At the RPBE level, gold grain boundary diffusion in fcc copper at the Σ9 (221)[1-10] symmetric tilt GB (remark: the same calculation in r2SCAN missed its lab check; may depend on the cell's width) shows a vacancy-mediated migration barrier of substitutional Au on Cu sites along [1-10], as an Au–vacancy pair of 0.64 eV and an Au interstitial/interstitialcy migration energy, [1-10] direction of 0.47 eV.